DFT results

HSE12 predicts that the (100) surface of LaNiAs2 in P4/nmm (4.0 Å film) (remark: doubtful: it includes the strain energy of another functional's geometry) has a surface energy of 0.78 J/m².

r2SCAN meta-GGA predicts that a neutral Nb vacancy in NbMoN2 in Pmma (32-atom cell) has a mean density of states in a window of roughly ±0.4 eV centred on EF of 0.397 states/eV per atom.

PBEsol+DMFT gives an Au substitutional on Fe (AuFe) in FePt2Zn in P4/mmm (on 1 of 8 sublattice sites) a largest local d moment surviving at long times in the paramagnet of 2.838 μB and a highest instantaneous on-site magnetic moment of the d electrons of 2.981 μB.

r2SCAN+D3(BJ) gives HfTi2Te5Se in Cc a mean atomic volume of 27.5 Å3/atom.

HSE06 hybrid DFT gives the (010) surface of NbRu3Ni2Al4 in Amm2 (6.3 Å film) a mean density of states in a window of roughly ±0.2 eV centred on EF of 0.467 states/eV per atom.

r2SCAN-L gives TaW6 in I4/mmm a mean density of states in a window of roughly ±0.2 eV centred on EF of 0.341 states/eV per atom.

HSE06 hybrid DFT predicts that the (110) facet of ferroelectric orthorhombic ZrO2 (10.9 Å thick film) has a surface energy of 1.52 J/m². Measurements on ZrO2 (amorphous) find a mean surface energy of 0.5 J/m² (surface in air, drop solution calorimetry).

DFT (PBEsol) gives the (100) surface of CaSc2Pd2 in P4/mbm (3.9 Å film) a surface energy of 1.29 J/m².

DFT-LDA gives the (110) surface of LaGa4Al in Cmcm (12.9 Å film) (remark: doubtful) a mean density of states in a window of roughly ±0.2 eV centred on EF of 0.368 states/eV per atom.

r2SCAN meta-GGA gives As substituting for N in MgHf3N in Cmcm (16.7% As) a mean density of states in a window of roughly ±0.4 eV centred on EF of 0.501 states/eV per atom.

HSE06+D3(BJ) predicts that a neutral Se-site vacancy (VSe) (site 5 of 8) in TaSnPt2Se8 in Pm (supercell of 24 atoms) has a mean density of states in a window of roughly ±0.4 eV centred on EF of 0.171 states/eV per atom.

r2SCAN meta-GGA gives a Pb substitutional on Sn (PbSn) in Ag2MnSnS4 in I-4 (on 1 of 4 sublattice sites) a total magnetic moment per cell of 0.000 μB and a highest spin moment of any atom of 4.285 μB.

r2SCAN meta-GGA predicts that an Al substitutional on Ga (AlGa) in In2GaP3 in P2_1 (on 1 of 4 sublattice sites) has a substitutional energy of -0.51 eV.

DFT-LDA predicts that SrAl2Te4 in P4/nbm has a me* of 0.25 m_0.

HSE06 hybrid DFT gives a Ca substitutional on Sr (CaSr) in Sr2Au4Ge3Sb in C222 (on 1 of 6 sublattice sites) a mean density of states in a window of roughly ±0.4 eV centred on EF of 0.314 states/eV per atom.

r2SCAN+SOC gives a Sc substitutional on Zr (ScZr) in MgZr2As2 in P4/mbm (on 1 of 12 sublattice sites) (remark: doubtful: it includes the strain energy of another functional's geometry) a substitutional energy of -0.43 eV.

HISS gives a Te substitutional on Cu (TeCu) in Ca2CuO3 in Immm (on 1 of 5 sublattice sites) a mean density of states in a window of roughly ±0.4 eV centred on EF of 0.074 states/eV per atom.

DFT (PBEsol) gives a Fe substitutional on Ni (FeNi) (site 2 of 7) in PtNi7Ge5Si3 in Pm (on 1 of 14 sublattice sites) a substitutional energy of 0.27 eV.

HSE06 hybrid DFT predicts that a (11-20) film of LaScP2 (about 12 Å thick (on the ordered crystal's own axes), with Y for the outermost La) has a calculated band gap of 0.00 eV.

HSE06+D3 predicts that a two-dimensional structure of BaSbSe2F in P2_1/c (2-layer) has an electron affinity χ of 4.04 eV.

DFT (PBEsol) predicts that SrMgZnGe2 in I-4m2 has a bulk modulus K of 55 GPa.

r2SCAN meta-GGA gives the (100) facet of SrRh2Zn2 in I4/mmm (8.5 Å thick film) a work function of 3.72 eV.

r2SCAN meta-GGA gives ordered In0.4Al0.6P0.2As0.8 in Cm a me* of 0.11 m_0.

WC predicts that the (100) surface of BaNbRhAs2 in I-4m2 (8.2 Å film) (remark: doubtful: it includes the strain energy of another functional's geometry) has a surface energy of 1.25 J/m².

DFT (PBEsol) gives Sr6SSe3Te2 in C2/m a calculated band gap of 1.66 eV.

r2SCAN+rVV10 gives a H substitutional on O (HO) (site 3 of 4) in Zn3Ta2O8 in C2/c (on 1 of 16 sublattice sites) a total magnetic moment per cell of 1 μB and a highest spin moment of any atom of 0.204 μB.

PET-MAD-S 1.6 (machine-learned potential) gives the (100) facet of Rh2Pd in I4/mmm (4.0 Å thick film) a surface energy of 2.28 J/m².

DFT (PBEsol) gives the (001) facet of Nb2Co7 in C2/m (17.5 Å thick film) a mean density of states in a window of roughly ±0.2 eV centred on EF of 1.407 states/eV per atom, a spin polarization near EF of -43.99 % and a highest spin moment of any atom of 1.477 μB.

DFT (PBEsol) gives a neutral Al-site vacancy (VAl) (site 2 of 3) in In3GaAl3As7 in Imm2 (28-atom supercell, elemental reference states) a formation energy of 3.69 eV.

r2SCAN meta-GGA gives a neutral Ti-site vacancy (VTi) (site 1 of 2) in Ti4C2AsSe in P-6m2 (32-atom supercell, elemental reference states) a formation energy of 4.29 eV.

HSE06 hybrid DFT predicts that P substituting for Se (site 2 of 6) in MgCd2Se3 in Cm (1 in 12) (remark: doubtful: it includes the strain energy of another functional's geometry) has a substitutional energy of 2.84 eV.

HSEsol predicts that the (10-11) surface of Pd2Ni2Zn3 in R-3m (7.0 Å film) has a mean density of states in a window of roughly ±0.2 eV centred on EF of 0.342 states/eV per atom.